Computed values

| Crystal | Case | Theory | Remark | Result |
|---|---|---|---|---|
| GaAs | (Se_As + V_As) complex, in the lowest-energy configuration along its migration path | HSE06 | the pair may not be bound; a rival form or path lies close; the same calculation in r2SCAN missed its lab check | lowest principal value of the elastic dipole tensor for q = +2, EF = E_VBM (positive = expansive) -7.1 eV; elastic dipole P_mid (intermediate eigenvalue, positive for outward expansion of the crystal), charge +2, EF = VBM 2.1 eV; P1 in the +2 charge state for EF = Ev (elastic dipole principal values ordered P1 ≥ P2 ≥ P3, positive for dilatation of the crystal) 3.9 eV |
| CH2CO adsorbed on the Ir (100) facet | - | optB88-vdW//rev-vdW-DF2 | the same calculation in rev-vdW-DF2 missed its lab check on binding energies | harmonic Gibbs free energy of adsorption at 10 Pa and 200 °C -0.88 eV; harmonic Gibbs free energy of adsorption at 10 Pa and 300 °C -0.59 eV; harmonic Gibbs free energy of adsorption at 10 Pa and 400 °C -0.31 eV |